First-principles data

We ran optB88-vdW//rev-vdW-DF2 on the reaction Ru(C2H5)Cp(CO)2* + H* → RuCp(CO)2* + C2H6* on Ru(10-15) (remark: this method puts whole depositions too far uphill) and found that its ΔEr (each adsorbed species calculated separately) is -1.37 eV.